First-principles data

DFT-LDA predicts that L1₂ Al3Sc Σ11 (113)[1-10] symmetric tilt grain boundary with Ti replacing Al (areal solute density 1.81 atoms/nm²) (remark: the functionals differ on the solute's moment) has a magnetic moment of the Ti solute of 0.00 μB.